First-principles data

compound  case  theory  remark  result
gaseous TiF  name: titanium monofluoride  binary-encounter-Bethe (BEB) theory on G0W0 levels//ωB97X-D3(BJ)  not checked against measurements  total ionisation cross section σ_ion for 8 eV electrons 0.243 Å²; total ionisation cross section σ_ion for 10 eV electrons 0.891 Å²; total ionisation cross section σ_ion for 12 eV electrons 1.45 Å²; total ionisation cross section σ_ion for 15 eV electrons 2.20 Å²; total ionisation cross section σ_ion for 20 eV electrons 3.38 Å²; total ionisation cross section σ_ion for 30 eV electrons 4.72 Å²
adsorbed H₂ on 4H-SiC(0001):H with every surface Si site bearing one H  molecularly adsorbed at 1.02 per nm²  r2SCAN+rVV10  -  deformation energy of the surface 0.00 eV; adsorbate distortion energy 0.00 eV; interaction energy of adsorbate and substrate frozen in their adsorbed geometries -0.02 eV; ΔE_c,nl on adsorption (nonlocal dispersion term) -0.02 eV; change in vibrational zero-point energy (ZPE) due to adsorption 0.02 eV; largest harmonic wavenumber of the adsorbed species 4414 1/cm
rocksalt SrO with 4 Sr replaced by Mg in a supercell of 16 formula units  single stress-free SQS cell, P1, axes a_pc ≤ b_pc ≤ c_pc  DFT-PBEsol  the same calculation in r2SCAN+rVV10 missed its lab check  soft-mode frequency along the a axis 61 1/cm; frequency of the b-polarised soft phonon 228 1/cm; polar soft-mode frequency ω_SM along c 164 1/cm; fraction of the a-axis ionic permittivity due to the soft mode 0.34; soft-mode share of the b-axis lattice permittivity 0.11; ratio of the soft-mode dielectric strength to the ionic permittivity along c 0.09
Ti dissolved interstitially in a-SiCN:H with 21% H  cell average, taking the minimum-energy configuration from each cell  DFT-r2SCAN  not checked against measurements; the glass is a bond-switching model; the guest binds to a flaw of the glass in some cells  trap level E_t − E_v (0/2+) 0.80 eV
reaction intermediate of HfF₄ + In(CH₃)₃ → Hf(CH₃)F₃ + In(CH₃)₂F (ligand exchange, gas phase)  spin singlet, original and newly formed bonds coexisting  ωB97X-D3(BJ)  -  In–F separation for the bond created by the reaction 2.29 Å; MBO of the In–F bond that forms in the reaction 0.17
Mn at the Σ3(110) twist GB in bcc Mo  substitutional solute on the Mo site, 4.75 atoms nm⁻²  DFT-PBEsol  -  magnetic moment of the Mn solute 2.26 μB
oxidative addition reaction Mo(C₆H₆)(CO)₂ + HCl → MoH(C₆H₆)Cl(CO)₂ in the gas phase  -  ωB97M-V//ωB97X-D3(BJ)  this method missed its lab check on activation energies; part of the path wasn't followed, so the barrier may be higher  enthalpy change from the separated reactants to the singlet activated complex at 298 K -56.7 kJ/mol
the gas-phase oxidative addition Ru(cymene) + CH3OH → RuH(cymene)(CH3O)  cymene: p-cymene  ωB97M-V//ωB97X-D3(BJ) (ωB97X-V for some structures)  this method missed its lab check on transition metals' reaction enthalpies  reaction enthalpy ΔH_r (298 K) -156.4 kJ/mol; ΔG_rxn (100 °C, 1 bar) -87.3 kJ/mol; ΔG_rxn (200 °C, 1 bar) -67.9 kJ/mol; ΔG_rxn (300 °C, 1 bar) -48.6 kJ/mol; ΔG_rxn (400 °C, 1 bar) -29.4 kJ/mol
a free-standing (0001) film of 7 cation layers cut from wurtzite (P63mc) AlN  2×2 cell, with 3 × (OH⁻ added on the positive face and H⁺ added on the negative face), doped with 1 Ga for Al per 33 Å² cell, dopants in the outermost cation layer at the polarization's negative face  LDA on r2SCAN+rVV10 geometries  the same calculation in r2SCAN+rVV10 missed its lab check  Ga dopant segregation energy referenced to the mid-film position, negative for favorable segregation -0.082 eV per Ga
hydroxyl-covered monoclinic ZrO₂(-111) with a bridging OH density of 4.5 × 10¹⁴ cm⁻²  Cl atom (bonded to Si, and to Zr of the surface; accepting an H bond from O) of intact adsorbed SiH2Cl2, adsorption density 0.75 nm⁻²  HSE06 ΔSCF on r2SCAN+rVV10 geometries  not checked against measurements; at best metastable, as a reacted form is lower; a bond of the surface opens  chemical shift ΔE_b of the chlorine 2p3/2 binding energy relative to chlorine bonded to silicon in SiH₂Cl₂ vapour -3.35 eV
SiH₃N(CH₃)₂ adsorbate on the Si termination of NbSi₂(10-12) with an existing CH₃ adlayer (7.8 CH₃ nm⁻²)  slab area 1.53 × 10⁻¹⁴ cm² per cell  RPBE//rev-vdW-DF2  the same calculation in rev-vdW-DF2 missed its lab check on clean surfaces; the surface itself rearranges; an adsorbed state may be short-lived; it may split as it lands; may include a further rebuilding of the surface; it binds differently on the clean surface  adsorption energy difference from the bare surface (positive if weaker) 0.64 eV
AlN  platinum substitutional on aluminum, charge +1, spin 1, about C3v symmetry, nucleus: N with 4 Al at 1.87 to 1.90 Å, 4.79 Å from the atom with the most spin, mean of 6 alike  DFT-HSE06  -  spin-up minus spin-down p occupation in the atom's PAW sphere 0.012 electrons
GaN  calcium–lithium defect pair (Ca_Ga–Liᵢ), charge +1, spin 1/2, about Cs symmetry, nucleus: N with 4 Ga at 1.92 to 1.95 Å, 2.81 Å from the atom with the most spin, mean of 2 alike  DFT-HSE06  -  spin-up minus spin-down p occupation in the atom's PAW sphere 0.045 electrons
bare alpha-Al₂O₃ (0001)  surface Al atom (bonded to 3 O, and to Cl of the adsorbate; 0.4 Å above the adsorbate-free surface's top heavy atom; one of 2 alike) beside intact adsorbed AlMeCl2, adsorption density 0.73 nm⁻²  PBEsol ΔSCF on r2SCAN+rVV10 geometries  its lab check passed, but had no case like this  Al 2p3/2 relative binding energy (substrate line set to zero) 0.46 eV
reaction Rh(acac)(cod)* → Rh(cod)* + acac* on Rh(211) precovered with 11.2 H per nm²  1.78 nm² cell, acac: acetylacetonate, cod: 1,5-cyclooctadiene  harmonic transition-state theory on RPBE//rev-vdW-DF2  any barrier to entering the layer is left out; only an estimate, as no saddle converged; may be too fast, as any rise to the separated fragments isn't counted  log10 of the reactive sticking coefficient at 300 °C, neglecting site blocking by the layer -18.5
(0001)-oriented wurtzite-phase ZnO, surface-hydroxylated to 5.6 bridging OH groups/nm²  C atom (bonded to 3 H and N; C-N 1.45 Å; one of 4 alike) of intact adsorbed Hf(NMe2)4, adsorption density 0.92 nm⁻²  PBEsol ΔSCF on r2SCAN+rVV10 geometries  its lab check passed, but had no case like this; the slab has an unscreened polarization field; the slab's own field lowers the top's lines by roughly 0.2 eV against the substrate's; a bond of the surface opens  binding energy E_b of the carbon 1s level with respect to the vacuum level of the surface without adsorbates (calibrated to one measured line) 288.34 eV